DFT results

r2SCAN gives KCd2AlO4 (I-42m) a net magnetic moment μ of 0.00 μB per atom.
r2SCAN predicts that thallium perrhenate (#141) has a maximum zone-center phonon frequency without the nonanalytic correction of 996 cm-1, a Raman shift of the strongest line from 700 to 1400 cm⁻¹ of 996 cm-1, a Raman scattering efficiency of the strongest peak in the 700–1400 cm⁻¹ range of 355.7 10⁻⁹ per cm and steradian, a total Raman scattering efficiency in the 700–1400 cm⁻¹ range (excluding LO modes) of 532.8 10⁻⁹ per cm and steradian and an integrated intensity of the strongest Raman peak between 700 and 1400 cm⁻¹ relative to the whole spectrum of 37 %.
optB86b-vdW gives Ge2Sb2TeSe2S2 (P-3m1) an enthalpy of formation of -0.21 eV atom⁻¹.
r2SCAN predicts that lithium hexafluorohafnate (#162) has an electronic dielectric constant of 2.23, a lowest optical phonon frequency of 157 cm-1, a max. Gamma-point phonon frequency (incl. LO/TO splitting) of 606 cm-1 and a frequency of Li vibrating in phase with its periodic images of 369 cm-1.
HSE06 predicts that strontium indium phosphide (SrIn2P2) (#166) has a theoretical band gap Eg of 0.83 eV.
G₀W₀@r2SCAN gives BaSrNF (#160) (start: r²SCAN) a min. Eg^dir (G0W0, r2SCAN start) of 2.84 eV and a difference between the direct and fundamental band gaps (G0W0 from r2SCAN) of 0.00 eV.
HSE06 gives tungsten dioxydibromide (#42) a theoretical smallest direct gap of 2.08 eV.
a learned potential, on a structure that the potential relaxed and DFT didn't gives Ni3Be2Si3 (R3m) a MLIP-relaxed volume (no DFT relaxation) of 11.46 Å³/atom, a MLFF formation energy E_form of the MLFF-optimised structure without DFT re-optimisation of -0.390 eV atom⁻¹ and a MLIP energy above competing phases (MLIP-relaxed structure, no DFT relaxation) of 32 meV per atom.
HSE06 predicts that Dy2MgO2Cl4 (#166) (remark: 4f levels left out) has a theoretical smallest direct gap of 6.35 eV.
r2SCAN+rVV10 gives rubidium barium arsenide (RbBaAs) (#216) a crystal density of 4.01 g/cm3, an energy above the lowest-energy combination of other phases of 93 meV per atom and a cohesive energy of 2.94 eV atom⁻¹.
DD-r2SCANH with spin-orbit coupling gives cesium lanthanum oxide (CsLaO2) (#194) a theoretical band gap Eg of 5.31 eV.
r2SCAN+rVV10 gives ZrTeI (#59) a lowest Drude plasma frequency in any crystal direction of 0.68 eV, a highest Drude plasma frequency along any direction of 4.97 eV, a root-mean-square Fermi speed ⟨v_F²⟩^(1/2) of 5.48 10⁵ m/s, a ρλ figure of merit of 25.0 10⁻¹⁶ Ω m², a resistivity × electron MFP, best axis of 12.0 10⁻¹⁶ Ω m² and a highest ρλ among the transport axes of 435.5 10⁻¹⁶ Ω m².
r2SCAN+rVV10 gives potassium thorium phosphide (K5ThP3) (#12) a net magnetic moment μ of 0.00 μB per atom.
r2SCAN predicts that magnesium imide (#129) has a theoretical smallest direct gap of 2.45 eV.
r2SCAN predicts that ScTaS4 (I-4) has a static εr of 7.6.
PBEsol predicts that lithium tetraborate (#110) has an electronic dielectric constant of 2.62, a frequency of the lowest Γ-point optical mode of 94 cm-1, a max. Gamma-point phonon frequency (incl. LO/TO splitting) of 1480 cm-1 and a 1/ε∞ − 1/ε_0 of 0.221.
r2SCAN+rVV10 gives YP8I3 (P-1) a volume of 28.9 Å³/atom.
r2SCAN gives lithium zinc molybdenum nitride (Li2ZnMo2N4) (#186) a crystal density of 6.54 g/cm3, an energy above the lowest-energy combination of other phases of 10 meV per atom and a cohesive energy of 4.51 eV atom⁻¹.
r2SCAN predicts that SrSnGeO5 (#15) has a me* of 0.36 m0.
PBE gives SrAu3Be (P4mm) an enthalpy of formation of -0.53 eV atom⁻¹.
optB86b-vdW gives IrF4 (Fdd2) an enthalpy of formation of -1.45 eV atom⁻¹.
at 0 K, r2SCAN gives alpha-cadmium sulfate (#31) a largest component of the clamped Pockels tensor of 1.99 pm/V, a highest ratio of constant-strain n³r to relative permittivity along the field of 1.27 pm/V and a maximum clamped electro-optic figure of merit n³r of 10.3 pm/V.
r2SCAN predicts that palladium copper hydride (Pd2CuH3) (#44) has a net magnetic moment μ of 0.00 μB per atom.
r2SCAN predicts that K2NbO3(OH) (Pm) has a volume of 13.5 Å³/atom.
PBEsol with the coupling to phonons gives Tl2PbSe3 (I4/mmm) an electronic heat capacity coefficient γel of 9.99 mJ/(mol K²).
r2SCAN predicts that RaAcAu3Pb (P3m1) has an enthalpy of formation of -0.78 eV atom⁻¹.
HSE06 gives Tl2PoBr6 (#225) a theoretical smallest direct gap of 3.24 eV.
r2SCAN+rVV10 predicts that lanthanum ruthenium iodide (La2Ru2I) (#194) (remark: the magnetic order is undecided) has a maximum local magnetic moment of 0.66 μB, a μ0M of 0.10 T, a magnitude of the spin polarization at the Fermi level of 4 % and an E(lowest non-FM order) − E(FM) of 0.0 meV per magnetic atom.
r2SCAN gives potassium palladium hydride (K2PdH3) (#71) a volume of 16.9 Å³/atom.
HSE06 gives silver scandium sulfide (AgScS2) (#166) a volume of 19.6 Å³/atom.
HSE06 predicts that barium thorate (#127) has a theoretical band gap Eg of 5.05 eV.
r2SCAN+rVV10 gives mercury oxide (Hg5O) (#166) a net magnetic moment μ of 0.00 μB per atom.